First-principles data

RbScS2(11-20) slab (R-3m, #166), film thickness 11.4 Å | WC | surface energy: 0.58 J/m^2
TaWCr2 (P4/mmm) | HSE06 | density of states within about 0.4 eV of the Fermi energy: 0.506 states/eV per atom | polycrystalline shear modulus in the Voigt-Reuss-Hill approximation: 105.9 GPa | Hill Young's modulus EH: 281.5 GPa | c11: 408.7 GPa | c12: 258.1 GPa | c13: 154.6 GPa